formula & space group & method & remark & result \\
\hline
Sc2AlN3 & Pmmm & HLE17 & - & m_h* (harmonic average over directions) 0.381 mₑ \\
cubic Na1 P1 Sr1 & F-43m, #216 & DFT (PBEsol) & doubtful & m_h* (harmonic average over directions) 1.212 mₑ \\
monoclinic Hg1 Mg1 O2 & C2/c, #15 & PBEsol+D3(BJ) & - & m_h* (harmonic average over directions) 1.087 mₑ \\
NaLi2Sb & Amm2 & LMBJ & doubtful & m_h* (harmonic average over directions) 0.564 mₑ \\
monoclinic Li1 Na7 S4 & Pm, #6 & r2SCAN+D3(BJ)-ATM & - & m_h* (harmonic average over directions) 0.887 mₑ; enthalpy of mixing ΔH_mix from the Pnma end members Li2S and Na2S -1.530 meV/atom \\
orthorhombic Ba1 Mg1 S2 & Pmmn, #59 & vdW-DF3-opt1 & - & m_h* (harmonic average over directions) 0.573 mₑ; shear modulus (VRH average) 27.20 GPa; VRH-averaged elastic modulus E 69.94 GPa; ν (Hill average) 0.286; polycrystalline longitudinal sound velocity 4.904 km/s; polycrystalline transverse sound velocity 2.687 km/s \\
orthorhombic C6 Pb1 Si5 & Pmm2, #25 & r2SCAN meta-GGA & - & m_h* (harmonic average over directions) 0.691 mₑ \\
tetragonal As1 I1 Zn2 & I-42d, #122 & TASK & doubtful & m_h* (harmonic average over directions) 0.378 mₑ \\
Li2ZnF4 & I4/mmm & r2SCAN meta-GGA & - & m_h* (harmonic average over directions) 1.248 mₑ \\
Mg2AuAlTe4 & I-42m & DFT (PBEsol) & - & m_h* (harmonic average over directions) 0.316 mₑ; shear modulus (VRH average) 14.37 GPa; VRH-averaged elastic modulus E 38.95 GPa; elastic stiffness constant C11 56.98 GPa; elastic stiffness constant C12 39.64 GPa \\
Cu2ZnTiS4 & I-42m & r2SCAN meta-GGA & doubtful & m_h* (harmonic average over directions) 2.535 mₑ \\
TlInSe2O6F2 & Pm & HSEsol+SOC & - & m_h* (harmonic average over directions) 1.323 mₑ; frequency of the highest optical mode at Γ in the computed cell 893.2 cm^-1 \\
monoclinic As1 Bi1 Li2 O6 & C2, #5 & sX-LDA & doubtful & m_h* (harmonic average over directions) 2.721 mₑ \\
monoclinic At2 I1 & C2, #5 & optB86b-vdW & doubtful & m_h* (harmonic average over directions) 1.870 mₑ \\
orthorhombic Al1 Ga1 S2 Se2 Sr1 & Ama2, #40 & MVS & - & m_h* (harmonic average over directions) 0.793 mₑ \\
cubic Cd1 H6 Sr2 & Fm-3m, #225 & DFT-LDA & - & m_h* (harmonic average over directions) 0.206 mₑ; shear modulus (VRH average) 33.59 GPa; VRH-averaged elastic modulus E 81.97 GPa; elastic stiffness constant C11 89.36 GPa; elastic stiffness constant C12 28.53 GPa \\